Calculated properties

hexagonal K3LuGe2O7 (P63/mmc) by r²SCAN -> nearest-neighbour Ge–O distance 1.74 Å, nearest-neighbour Lu–O distance 2.20 Å, nearest-neighbour K–O distance 2.88 Å
orthorhombic MgPt2Ge (Cmcm) by r²SCAN -> nearest-neighbour Pt–Ge distance 2.49 Å, nearest-neighbour Mg–Pt distance 2.80 Å
monoclinic Na2In2Se3S (C2) by r2SCAN+rVV10 -> nearest-neighbour In–S distance 2.47 Å, nearest-neighbour In–Se distance 2.58 Å, nearest-neighbour Na–S distance 2.76 Å
tetragonal Sc6MgSn (P4/mmm) by r²SCAN -> closest Sc–Sc contact distance 3.19 Å, nearest-neighbour Sc–Sn distance 3.19 Å, nearest-neighbour Sc–Mg distance 3.20 Å
rhombohedral LaY2Mg9 (R-3m) by r²SCAN -> closest Mg–Mg contact distance 2.99 Å, nearest-neighbour La–Mg distance 3.50 Å, nearest-neighbour Y–Mg distance 3.51 Å
Sr2AcNpN4 (P2/m) by r²SCAN -> nearest-neighbour Np–N distance 2.11 Å, nearest-neighbour Ac–N distance 2.60 Å, nearest-neighbour Sr–N distance 2.66 Å
orthorhombic Mo3Fe (Cmmm) by r²SCAN -> nearest-neighbour Mo–Fe distance 2.62 Å, closest Mo–Mo contact distance 2.67 Å
monoclinic V5O12 (P21/c) by r2SCAN+U -> nearest-neighbour V–O distance 1.63 Å